{"compound": "Fe3Co5Pt", "space_group": "Imm2", "method": "hybrid DFT (HSE06)", "electronic density of states near the Fermi level (within about 0.4 eV) [states/eV per atom]": 0.376, "DOS spin polarization near E_F [%]": -48.76, "highest spin magnetic moment among all atomic sites [μ_B]": 3.223}
{"compound": "Bi4Ni4Ti3", "space_group": "I-42m, no. 121", "method": "PBEsol+DMFT", "largest long-lived d-shell local moment in the paramagnetic state [μ_B]": 0.072, "maximum equal-time d-shell moment [μ_B]": 1.646}
{"compound": "(010) Ca2MgSbBi surface", "space_group": "Cmc2_1, no. 36", "system": "8.7 Å thick layer", "method": "hybrid DFT (HSE06)", "surface energy [J m⁻²]": 0.58}
{"compound": "Al4SrBaS4Se4", "space_group": "C222, no. 21", "method": "DFT (r2SCAN)", "average distance from Sr to its 8 nearest neighbors [Å]": 3.244}
{"compound": "B1 aluminium phosphide", "method": "DFT (PBEsol)", "remark": "doubtful", "electronic density of states near the Fermi level (within about 0.4 eV) [states/eV per atom]": 0.344}
{"compound": "Ir2CoNi", "system": "(100) film, about 7 Å thick, with Fe for the outermost Co", "method": "HSE12", "theoretical VBM–CBM gap [eV]": 0.00}
{"compound": "(001) TlBeBr3 surface", "space_group": "C2/m, no. 12", "system": "10.8 Å thick layer", "method": "DFT (LDA)", "EA [eV]": 3.17}
{"compound": "InVCGe", "space_group": "R3m", "system": "sheet, 1 layer", "method": "rev-vdW-DF2", "formation energy from the elements [eV/atom]": 0.36}